1. GaN [F$\bar{4}$3m], stretched along [110], otherwise unconstrained: DFT (PBEsol) σ$_{true}$ (tension, ε = 15%) 27.8 GPa, σ$_{true}$ (tension, ε = 17.5%) 29.9 GPa, σ$_{true}$ (tension, ε = 20%) 31.4 GPa, σ$_{true}$ (tension, ε = 22.5%) 32.3 GPa, σ$_{true}$ (tension, ε = 25%) 32.6 GPa, σ$_{true}$ (tension, ε = 27.5%) 32.4 GPa
2. polar orthorhombic (Pca21) Hf0.25Zr0.75O2 with Mg on 3.12% of the cation sites and compensating vacancies on 1.56% of the O sites, stress-free, one quasi-random Zr24Hf7MgO63 cell, lowest unconstrained path found for polarization reversal in 32 formula units: HSE06 on r2SCAN+rVV10 geometries calculated band gap E$_g$ (at the transition state) 5.59 eV
3. gaseous HfCl3(NSi2H6), name: trichloro(disilylamido)hafnium: binary-encounter-Bethe (BEB) theory on G0W0 levels//ωB97X-D3(BJ) (remark: not checked against measurements) electron-impact ionization rate constant (Maxwellian EEDF, T$_e$ = 2 eV) 4.2e-16 m³/s, electron-impact ionization rate constant (Maxwellian EEDF, T$_e$ = 3 eV) 4.3e-15 m³/s, electron-impact ionization rate constant (Maxwellian EEDF, T$_e$ = 5 eV) 3.2e-14 m³/s, electron-impact ionization rate constant (Maxwellian EEDF, T$_e$ = 10 eV) 1.7e-13 m³/s
4. gas-phase CpH elimination InCp + HBr → InBr + HCp: ωB97X-D3(BJ) reaction entropy ΔS$_r$ (298 K, 1 bar) 22.7 J/(mol K), ΔZPE of reaction 11.6 kJ mol⁻¹
5. H interstitial in amorphous In-W-O (In:W = 5:1), E$_F$ = E$_{CBM}$, μ = ½E(H$_2$): DD-PBE0 (remark: a learned potential made the glass; not checked against measurements; single trapped electrons weren't searched, and may be lower in hybrids) SD over samples of the formation energy at the ground-state site, q = +1 0.15 eV, standard deviation of the per-sample minimum formation energy over sites for q = -1 (non-hydride configurations excluded at q = -1) 0.05 eV
6. aqueous-phase attack of the H2PO4⁻ ion that cleaves the Si–N bond of Si(OH)3-NHSi(OH)3 (a cluster representing silicon nitride), 3 additional explicit H₂O, etchant at 1 mol L⁻¹, associative reaction path: LC-ωPBE-D3(BJ)/SMD//B3LYP-D4 (remark: this method missed its lab check) G$_{rel}$ of the reactant complex (RC) at 25 °C, with the infinitely separated reactants set to zero -12.4 kJ mol⁻¹, ΔG of TS1 for Si-O bond formation at 25 °C with respect to the separate reactants 44.4 kJ mol⁻¹, relative Gibbs energy of the intermediate adduct (25 °C, separated reactants taken as zero) -2.8 kJ mol⁻¹, ΔG‡(TS2) with respect to the separated reactants for Si–N bond scission at 25 °C 6.6 kJ mol⁻¹, Gibbs free energy change from the separated reactants to the product complex at 25 °C -43.7 kJ mol⁻¹
7. Rh(CH2CHCHCH2)Cp adsorbed on Rh(100): r2SCAN+rVV10//rev-vdW-DF2 (remark: the same calculation in rev-vdW-DF2 missed its lab check; an adsorbate's ring lies on the surface, and has nearly left its metal) formation energy (against Rh(CH2CHCHCH2)Cp(g)) -4.63 eV, formation energy E$_f$ with respect to solid rhodium and gaseous CH$_4$ and H$_2$ 7.49 eV
8. bare zinc-blende ZnS(110), Cl atom (bonded to Mo; one of 2 alike) of intact adsorbed MoO2Cl2, coverage 0.82 per nm²: PBEsol ΔSCF on r2SCAN+rVV10 geometries (remark: its lab check passed, but had no case like this; less sure, as electrons probably drifted into a level that the hole pulls down) Cl 2p3/2 core-level binding energy (CLBE, from the surface's pre-adsorption vacuum level, aligned to one measured peak) 204.27 eV
9. OH adsorbed on AlN(0001), with OH on three in four of the top Al atoms and H2O on the rest, coverage 1.00 per nm², reacted: OH2 (with H from the surface, unbound): RPBE-D3//r2SCAN+rVV10 (remark: not checked against measurements; the slab has an unscreened polarization field; the surface is metastable, as it has a lower form) reactive adsorption energy from the gas (negative if exothermic) -0.91 eV
10. sapphire (Al$_2$O$_3$), point defect As$_\text{Al}$, net magnetization 0 μB (q = 0), 1 μB (q = -1): HSE06 + one-dimensional multiphonon theory (remark: depends on where the coupling is taken; such values missed their lab check badly, and real capture can be far faster) electron trapping cross-section at 300 K, direct multiphonon mechanism, trap charge 0 before capture 4e-15 cm², electron trapping cross-section at 150 K, direct multiphonon mechanism, trap charge 0 before capture 5.3e-15 cm², electron trapping cross-section at 450 K, direct multiphonon mechanism, trap charge 0 before capture 3.3e-15 cm², electron trapping coefficient at 300 K via direct multiphonon emission, trap charge state 0 prior to capture 7.6e-08 cm³/s, apparent activation energy for thermally activated electron capture, from σ$_n$(T) near 300 K, capture at charge 0 -0.01 eV
11. Hf$_{0.5}$Zr$_{0.5}$O$_2$ with the monoclinic P21/c structure and dual cation substitution by Ge (3.12%) and Ce (3.12%), no applied stress, one SQS realization with cell contents Hf$_{15}$Zr$_{15}$GeCeO$_{64}$: DFT-LDA (remark: not checked against measurements) total energy relative to the ferroelectric orthorhombic phase (Pca21) -33.3 meV per formula unit
12. amorphous InGaZnO$_4$ with a surface OH density of 6.9 nm⁻², reaction O-H* + SiCl4 → O-SiCl3* + HCl (first ligand exchange), 1.16 nm² surface cell: transition-state theory on rev-vdW-DF2//r2SCAN+rVV10 (remark: r2SCAN+rVV10 missed its lab check on barriers; a higher saddle may lie on the way; one patch of a glass that a learned potential made) log10 of the gas-surface reaction rate per available site (s⁻¹) at a reactant partial pressure of 1 Torr and 100 °C 3.9, log10 of the gas-surface reaction rate per available site (s⁻¹) at a reactant partial pressure of 1 Torr and 200 °C 3.3, log10 of the gas-surface reaction rate per available site (s⁻¹) at a reactant partial pressure of 1 Torr and 300 °C 2.9, log10 of the gas-surface reaction rate per available site (s⁻¹) at a reactant partial pressure of 1 Torr and 400 °C 2.7, log10 of the first-order rate constant in s⁻¹ for barrier crossing from the adsorbed state at 100 °C 5.8, log10 of the first-order rate constant in s⁻¹ for barrier crossing from the adsorbed state at 200 °C 7.6